Calculated properties

[r²SCAN] ZrAgInSn (space group Pmmm): electrical resistivity at 300 K = 15.7 μΩ cm
[r²SCAN] tetragonal ordered Mg₀.₅Zn₀.₅Hf₀.₅Zr₀.₅ (space group P4mm, No. 99): electrical resistivity at 300 K = 38.4 μΩ cm
[r²SCAN] MnP-type NiSi, +1.5% uniaxial strain parallel to [010]: electrical resistivity at 300 K = 8.7 μΩ cm [measured: unstrained NiSi (Pnma): resistivity 10.5 μΩ cm (298 K)]
[r²SCAN] rock-salt TiN (space group Fm-3m), +2.4% shear strain between [001] and [110]: electrical resistivity at 300 K = 16.6 μΩ cm [measured: unstrained TiN (face-centred cubic, Fm-3m): resistivity 25 μΩ cm (298 K)]
[PBEsol] hexagonal V₂TiTa₃N₆ (space group P6̄, No. 174): electrical resistivity at 300 K = 21.8 μΩ cm
[PBEsol] hexagonal GaZr₄GeC₂ (space group P6̄m2, No. 187), in the Zr₄GaSnC₂ lattice: electrical resistivity at 300 K = 40.5 μΩ cm
[PBEsol] tetragonal RhNbZr₂ (space group P4/mmm, No. 123): electrical resistivity at 300 K = 38.0 μΩ cm
[PBEsol] tetragonal AuSrSi₃ (space group I4mm, No. 107): electrical resistivity at 300 K = 20.0 μΩ cm